Calculated properties

Compound, Case, Functional, Remark, Initial-state part of the Mo 3d5/2 shift (relative to Mo bonded to 2 O and 2 Cl in gaseous MoO2Cl2) [eV]
"SH/H-terminated Ge(100)-(2×1) (one of each per dimer, all SH on the same side of the dimer row)", "Mo atom (in ClMoO2; bonded to 2 O and Cl, and to S of the surface) of the adsorbed product of the step S-H* + MoO2Cl2 → S-MoO2Cl* + HCl, coverage 0.78 per nm²", r2SCAN ΔSCF on r2SCAN+rVV10 geometries, not checked against measurements; the product may have lower forms; less sure for a transition metal in a compound, -0.73